* gas-phase dissociation YCp2(SiH3)⁺ (rearranged) → YCp2 + SiH3⁺: ωB97M-V//ωB97X-D3(BJ) (remark: not checked against measurements) 0 K dissociation energy 3.88 eV
* bare NiSi(010), in the setting Pnma, whose b is the shortest axis, C atom (in C6H7; bonded to H and 2 C, and to Si of the surface) of reacted Pt(MeCp)Me3 (split into C2H6Pt (on Ni and Si), C6H7 (on Ni and Si) and CH3 (on Si)), coverage 0.89 per nm²: RPBE ΔSCF on r²SCAN+rVV10 geometries (remark: not checked against measurements; the thin slab distorts; the surface is metastable, as it has a lower form; other products may be lower) core-level C 1s binding-energy shift (relative to C bonded to H, 2 C and Pt in gaseous Pt(MeCp)Me3, a mean over 2 such atoms, after adding the adsorbate-free surface's work function) -1.37 eV
* Hf(NEtMe)4 adsorbed on hydroxylated β-Ga2O3(010), with 5.8 terminal OH and 5.8 bridging OH per nm², coverage 0.49 per nm², intact: HSE06-D3//r²SCAN+rVV10 (remark: not checked against measurements; at best metastable, as a reacted form is lower in r2SCAN+rVV10) binding energy to the surface (negative if bound) -1.32 eV
* Mg at the Σ5 (001) twist grain boundary in fcc Rh, 1.38 solute atoms per nm²: DFT (PBEsol) (remark: the same calculation in r2SCAN missed its lab check) energy change on moving the solute from its most stable bulk Rh site to the most stable segregation site (negative if bound) -0.49 eV
* otherwise adsorbate-free InP(110) surface, reaction In(CH3)2* → InCH3* + CH3* (decomposition of an adsorbed fragment; the group's CH3 moves to a surface In atom that is bonded to its site, and its In atom bonds to a surface In atom that is bonded to its site) at two bonded surface atoms (In-CH3 and P-In(CH3)2), 1.47 nm² cell: rev-vdW-DF2//r²SCAN+rVV10 (remark: r2SCAN+rVV10 missed its lab check on barriers; the surface rearranged as it relaxed) activation energy relative to the initial point of the path 0.60 eV, activation energy of the reverse reaction 0.53 eV
* amorphous In-Zn oxide (In:Zn = 1:2), O atom (bonded to 1 In and 3 Zn; 2.81 Å from the defect) at an O vacancy holding one H (charge +1; as H on metal; the missing O was bonded to 4 Zn; nearest metals Zn at 1.8 Å, Zn at 1.8 Å, Zn at 2.0 Å, Zn at 2.4 Å and Zn at 3.1 Å): HSE06 on r²SCAN geometries (remark: such values missed their lab check; a learned potential made the glass) C_Q(¹⁷O) 2.88 MHz
* amorphous HfO₂ with 6.7 OH groups/nm², Si atom (bonded to 2 H, and to 2 O and 2 Hf of the surface) of intact adsorbed SiH2, coverage 0.84 per nm²: HSE06 ΔSCF on r²SCAN+rVV10 geometries (remark: its lab check passed, but had no case like this; one small patch, and a learned potential made the glass; at best metastable, as a reacted form is lower; a bond of the surface opens) Si 2p3/2 core ionization energy (relative to the vacuum level of the surface with no adsorbate, calibrated using one experimental peak) 105.18 eV
* amorphous indium gallium zinc oxide with an atomic ratio of In:Ga:Zn = 3:2:1, Zn atom (bonded to 4 O at 1.93 to 2.16 Å), defect-free, quenched sample 6: DFT (r2SCAN) (remark: such values missed their lab check; a learned potential made the glass) ⁶⁷Zn quadrupole coupling constant (C_Q) 29.7 MHz, η (EFG) 0.23
* HfO₂/SiO₂ on (001) Si₀.₇₅Ge₀.₂₅ coherently strained to silicon, Si atom (bonded to 1 F at 1.63 Å, 1 O at 1.65 Å, 1 Si at 2.35 Å and 1 Ge at 2.43 Å; bonded to the added F; 0.3 Å into the Si0.75Ge0.25 from the Si0.75Ge0.25/SiO2 interface at the channel's upper face) at an O vacancy with added 2 F (charge 0; 0.2 Å into the Si0.75Ge0.25 from the Si0.75Ge0.25/SiO2 interface at the channel's upper face) in a stack: PBEsol ΔSCF on HSE06 geometries (remark: atoms' shifts narrowly missed their lab check; one small model of the interface; the alloy is an ordered stand-in; the frozen core made Si's shifts 12% too large in test molecules) Si 2p core-level shift relative to the same atom in the defect-free structure 0.24 eV, initial-state contribution to the Si 2p core-level shift relative to the same atom without the defect 0.25 eV, Si 2p ΔBE, final-state part (with defect minus without, same atom) -0.01 eV
* Si₀.₅Ge₀.₅(100) slab with one Si-bound OH and one Ge-bound H per dimer, alternating between the two sides of the row, Al atom (in C4H10Al; bonded to 2 C, and to O of the surface) of reacted AlEt3 (split into C4H11AlO (with OH from the slab, with no bond to the surface) and C2H5 (on Si)), coverage 0.82 per nm²: PBEsol ΔSCF on r²SCAN+rVV10 geometries (remark: its lab check passed, but had no case like this; one random arrangement of the alloy; its calibration, in a metal, may not carry over; other products may be lower) Al 2p3/2 core ionization energy (relative to the vacuum level of the surface with no adsorbate, calibrated using one experimental peak) 78.34 eV
* added Na atom in a-Zr₄₁Si₁₁N₄₈, relaxed from the largest voids, mean over sites: PBEsol on r²SCAN geometries (remark: not checked against measurements; a learned potential made the glass) E_sol (ref. bulk Na) 0.19 eV
* inverse spinel zinc orthostannate in P4₁22, tin-site iridium: DD-RSH-CAM (remark: spin-orbit coupling matters here, and is left out; less sure for a partly filled d or f shell; the host's gap may be too wide) (1+/2+) defect level above the top of the valence band 1.42 eV, (1+/2+) defect level below the bottom of the conduction band 3.36 eV, (0/1+) defect level above the top of the valence band 2.44 eV, (0/1+) defect level below the bottom of the conduction band 2.34 eV, (1−/0) defect level above the top of the valence band 3.79 eV, (1−/0) defect level below the bottom of the conduction band 0.99 eV
* Mn substituting for Si at the Σ5 (310)[001] symmetric tilt grain boundary of fluorite CoSi₂, 1.12 solute atoms per nm²: DFT (PBEsol) (remark: a lower structure may exist) magnetic moment at the Mn solute site 3.18 μB
* single tungsten adatom at the B-type step edge, with its triangular microfacet, on rhenium (0001): transition-state theory on PBEsol with r²SCAN+rVV10's prefactor (remark: the same calculation in r2SCAN+rVV10 missed its lab check on barriers) terrace hopping rate per path at 25 °C 390000 s⁻¹, terrace hopping rate per path at 100 °C 8.8e+06 s⁻¹, terrace hopping rate per path at 250 °C 3.1e+08 s⁻¹, terrace hopping rate per path at 400 °C 2.2e+09 s⁻¹
* monoclinic ZrO2 in P21/c, C on O's site next to Mg on Zr's site, charge +1, spin 1/2, on the O site with 3 Zr at a mean 2.09 Å, about C1 symmetry, nucleus: Zr with 7 O at 2.05 to 2.30 Å, 3.0 Å from the atom with the most spin: hybrid DFT (HSE06) (remark: this charge is never the stable one; the isotropic part lacks core polarization) axial hyperfine parameter b of ⁹¹Zr (defined by A∥ = a + 2b) -3.27 MHz
* amorphous indium gallium zinc oxide with an atomic ratio of In:Ga:Zn = 3:1:1, Zn atom (bonded to 5 O; 3.82 Å from the defect) at an O vacancy (charge +2; the missing O was bonded to 2 In and 2 Zn; nearest metals In at 2.0 Å, In at 2.2 Å, Zn at 2.6 Å, Zn at 2.9 Å and Zn at 3.1 Å): DFT (r2SCAN) (remark: not checked against measurements; a learned potential made the glass; includes a lasting rearrangement of the glass; without the cell's charged background, about 0.2 eV higher per unit of positive charge; with the core hole its sign may differ) initial-state Zn 1s core-level binding energy shift relative to the Zn average in the defect-free film -0.22 eV, initial-state contribution to the Zn 1s binding energy shift, referenced to the same atom with no defect present 0.14 eV
* SiH₃N(CH₃)₂(a) → SiH₂N(CH₃)₂(a) + H(a) on Si-terminated Mo₃Si(110) predosed to a coverage of 17.7 Mo atoms/nm², 1.35 nm² cell: harmonic transition-state theory on rev-vdW-DF2 (remark: this method missed its lab check on clean surfaces' barriers; it may split as it lands; the saddle is mainly another motion than the bond's breaking; may be too fast, as any rise to the separated fragments isn't counted) log10 of the forward rate constant in s⁻¹ at 200 °C 9.4, log10 of the forward rate constant in s⁻¹ at 300 °C 10.0, log10 of the forward rate constant in s⁻¹ at 400 °C 10.4
* α-quartz silica in P3₂21, complex of silicon-site carbon and an interstitial sodium atom, charge 0, spin 1/2, about C1 symmetry, nucleus: Si with 4 O at 1.60 to 1.65 Å, 2.65 Å from the atom with the most spin: r²SCAN on HSE06 geometries Voronoi atomic spin population ρ 0.004 electrons
* amorphous indium gallium zinc oxide with an atomic ratio of In:Ga:Zn = 4:1:1, In atom (bonded to 5 O; 3.50 Å from the defect) at interstitial H (charge -1; as H on metal; nearest metals In at 1.9 Å, In at 2.0 Å, In at 2.7 Å, In at 2.9 Å and In at 3.5 Å): DFT (r2SCAN) (remark: not checked against measurements; a learned potential made the glass; usually not the lowest form at this charge; without the cell's charged background, about 0.2 eV higher per unit of positive charge; with the core hole its sign may differ) initial-state In 1s core-level binding energy shift relative to the In average in the defect-free film 0.04 eV, initial-state contribution to the In 1s binding energy shift, referenced to the same atom with no defect present -0.02 eV
* surface reaction ScI₃(ads) → ScI₂(ads) + I(ads) on Al/Sc-terminated Al₃Sc(111) with 10.3 Sc adatoms per nm², 1.16 nm² cell: r²SCAN+rVV10//rev-vdW-DF2 (remark: the same calculation in rev-vdW-DF2 missed its lab check on clean surfaces' barriers; an adsorbed state may be short-lived; it may split as it lands; the saddle has no imaginary mode on a rigid slab; the top lies below the separated reactants or products) energy barrier for the surface reaction from the adsorbed initial state -0.09 eV
* the aqueous reaction NH2OH + Ge(OH)3(SiH3) → Ge(OH)3(ONH2) + SiH4, undissociated molecules at 1 mol/L in pure water, no explicit solvent: r²SCAN-D4/SMD//B3LYP-D4 (remark: checked against only a few measurements) Δ_rG(25 °C) -16.6 kJ mol⁻¹
* aqueous-phase reaction of Sc(OH)₂(OScCl₂(H₂O))(H₂O) with HCl to give ScCl₃(H₂O) and Sc(OH)₃(H₂O), undissociated molecules at 1 mol/L in pure water, no explicit solvent: DLPNO-CCSD(T)/CBS//B3LYP-D4 plus ωB97M-V/SMD solvation (remark: checked against only a few measurements) Δ_rG(25 °C) -7.3 kJ mol⁻¹
* amorphous In-Ga-Zn oxide (In:Ga:Zn = 1:4:1), Zn atom (bonded to 4 O; 3.92 Å from the defect) at interstitial H (charge -1; as a hydroxyl; nearest metals Ga at 2.3 Å, Ga at 2.5 Å, Ga at 2.5 Å, Ga at 2.9 Å and In at 3.3 Å): HSE06 on r²SCAN geometries (remark: such values missed their lab check; a learned potential made the glass; metals trap two of the electrons, and in HSE06 such forms are almost never as stable as charge +1; includes a lasting rearrangement of the glass) ⁶⁷Zn quadrupole coupling constant (C_Q) -15.8 MHz
* 4H-SiC in P63mc, As on Si's site next to vanadium (V, which isn't a vacancy) on Si's site, 4H polytype, charge +1, spin 1/2, on the hexagonal site of Si and the quasi-cubic site of Si, about Cs symmetry, nucleus: V with 4 C at 1.94 to 2.02 Å, part of the defect and with the most spin: r²SCAN on HSE06 geometries (remark: not checked against measurements) C_Q(⁵¹V) 6.30 MHz
* clean Al(111) single-crystal surface, ordered monolayer of the phosphonic acid C6H6F9O3P (R-PO(OH)2 → RPO3H* + ½ H2, R = 1H,1H,2H,2H-perfluorohexyl), 2.9 molecules per nm², 1 per cell: BEEF-vdW on rev-vdW-DF2 geometries (remark: not checked against measurements) work function of the unfunctionalized surface 4.26 eV
* a-HfO₂ on a-InGaZn₄O₇, O atom (bonded to 1 Ga at 1.95 Å, 1 Zn at 2.09 Å and 2 Hf at 2.24 to 2.27 Å; 2.8 Å from the defect's centre; 0.3 Å into the amorphous HfO2 from the interface) at a Zn vacancy with added H (charge +2; spin moment 1 μB; 2.5 Å into the amorphous InGaZn4O7 from the interface) in a stack: hybrid DFT (HSE06) (remark: one small model of the interface; includes a wider rearrangement of the stack; atoms move off their sites; the passivant doesn't stay bonded at the defect) ground-state intrinsic atomic orbital (IAO) charge on the oxygen atom -0.93 e
* gas-phase dissociation Y(OEt)3 → Y(OEt)2 + OEt: PBE0-D3(BJ)//ωB97X-D3(BJ) (remark: not checked against measurements; a structure keeps a stray imaginary mode) ΔE_diss(0 K) 4.44 eV
* amorphous In-Ga oxide (In:Ga = 2:1), 13 O atoms (those within 4 Å of the defect) at an O vacancy holding one H (charge +1; as H on metal; the missing O was bonded to 1 In and 2 Ga; nearest metals Ga at 1.9 Å, Ga at 2.5 Å, In at 2.6 Å, In at 2.9 Å and Ga at 3.6 Å): DFT (r2SCAN) (remark: not checked against measurements; a learned potential made the glass; without the cell's charged background, about 0.2 eV higher per unit of positive charge) site-averaged initial-state O 1s CLBE shift relative to the same sites without the defect 0.04 eV
* a Si dangling bond (backed by three C) with N in place of the Si near the interface of SiO2 on the polar faces of 4H-SiC (model 2), 0.8 Å into the 4H-SiC from interface 1, the Si face, (0001), of 4H-SiC against SiO2: hybrid DFT (HSE06) (remark: one site in one model; not checked against measurements) passivation reaction energy (negative if exothermic) exchanging atoms with N2 molecules and Si (Fermi level at mid-gap of 4H-SiC) 2.97 eV
* one V atom on free-standing monolayer 1H-WS2 with two neighbouring empty S columns: HSE06+rVV10 on r²SCAN+rVV10 geometries (remark: the same calculation in r2SCAN+rVV10 missed its lab check; a lower state that displaces an atom of the sheet isn't counted) binding energy at the most stable site, relative to the free atom (positive = bound) 3.76 eV, energy change from an adatom on the pristine sheet to the most stable site -2.24 eV
* amorphous GaZnO_x (Ga/Zn = 5/1), O atom (bonded to 3 Ga at 1.85 to 2.02 Å), defect-free, quenched sample 7: HSE06 on r²SCAN geometries (remark: such values missed their lab check; a learned potential made the glass) C_Q(¹⁷O) 6.83 MHz
* pre-reactive complex for the protonolysis reaction W(CH₃O)₂Cl₃ + CH₃OH → W(CH₃O)₃Cl₂ + HCl in the gas phase, doublet: r²SCAN-D4//ωB97X-D3(BJ) (remark: not checked against measurements; strong spin-orbit coupling is left out) 298 K enthalpy referenced to the isolated reactants -93.6 kJ mol⁻¹